Co$_2$MoTa$_4$W [No. 123], 1/1 superlattice
functional: DFT-PBE
net moment: 0.25 μB per atom

AgMn$_6$N$_2$Zn [No. 123]
functional: DFT-r2SCAN
net moment: 2.01 μB per atom

MnS$_2$, 2D sheet
functional: PBE+D3(BJ)
remark: not the ground state
net moment: 0.96 μB per atom

FeBr2, sheet, two layers, parallel, Br over Fe
functional: rev-vdW-DF2
net moment: 1.33 μB per atom

Co$_2$Cu$_4$NiPt [No. 99], 1/1 superlattice
functional: RPBE
net moment: 0.52 μB per atom

infinite-layer CaCoO$_2$ [No. 123]
functional: DFT-PBE
net moment: 0.50 μB per atom

RuAlBi2O6 [R3], 1 + 1 superlattice
functional: DFT-HSE06
net moment: 0.10 μB per atom

ZrCrN2 [P4/mmm]
functional: DFT-PBEsol
net moment: 0.73 μB per atom